According to DFT (r2SCAN), eskolaite (chromium(III) oxide) (remark: the highest polar mode's) has a long-wavelength transverse optical (TO) phonon frequency of 614 cm⁻¹.